compound  space group  case  method  result
beta-V2O5  P2_1/m, No. 11  +1% uniaxial strain along [010]  r2SCAN+D3(BJ)  maximum first-shell bond length around oxygen 1.885 Å; average transverse strain -0.479 %
tetragonal CrB  I41/amd  at 10 GPa  r2SCAN  mean density of states in a window of roughly ±0.2 eV centred on E_F 0.459 states/eV per atom
hexagonal YIrP  P-6m2, No. 187  -  HSE06  formation energy from the elements -1.3 eV per atom
rhombohedral Ti3MoCu3  R3m, No. 160  -  EAM (force field)  bulk modulus B 109 GPa
monoclinic Ba2SnSe2S2  P2_1/m, No. 11  -  r2SCAN50  calculated E_g 5.3 eV
tetragonal HfSc2Zn3  P4/mmm, No. 123  -  r2SCAN  bulk modulus B 95 GPa
rhombohedral BaNiF6  R-3m, No. 166  +1.5% biaxial strain in the (0001) plane  PBEsol  E_strained − E_unstrained 1.072 meV/atom; mean biaxial stress (tension positive) 1.403 GPa
cubic TiTa3  Fm-3m, No. 225  -  HSE06  volume per atom 18 Å³/atom